Calculated properties

Crystal  Symmetry  System  Method  Remark  Result
(0001) tricalcium aluminate surface  R3, rhombohedral  -  r2SCAN+rVV10  -  surface energy σ 1.38 J m-2
Ta5Ge3B  P63/mcm  -  LDA  -  elastic shear modulus 130 GPa; E 329 GPa
(100) CoZr2P surface  P2_1/m, monoclinic  -  r²SCAN  -  surface energy σ 1.75 J m-2
Sn2MnO6  P4_2/mnm, tetragonal  -  HSE06  -  theoretical band gap 2.48 eV
Mo4N3  P6_3/mmc, hexagonal  -  r²SCAN  -  elastic shear modulus 161 GPa; E 420 GPa
BaGa(BO3)F2  P63/m  (10-12) surface  r²SCAN  -  surface energy σ 0.79 J m-2
Ga3AlSe4  P63mc  -  r2SCAN+D4  -  D_calc 4.63 g/cm^3; ΔE vs. competing phases 16 meV per atom
(101) In3AsS2 surface  Pmma, orthorhombic  -  r²SCAN  -  surface energy σ 0.57 J m-2
SmRbSe2  R-3m, rhombohedral  -  HSE06  4f levels left out  theoretical band gap 2.65 eV
Al2BaGeS6  P1, triclinic  neutral missing sulfur atom (VS)  r²SCAN  -  total magnetic moment change ΔM upon vacancy formation 0.00 Bohr magnetons
(103) Sc3AsS2 surface  Immm, orthorhombic  -  r²SCAN  -  surface energy σ 0.65 J m-2
GaZn8TaSi6Sb16  I-4, tetragonal  no spin  HSEsol  -  atomic volume 27.2 Å³ per atom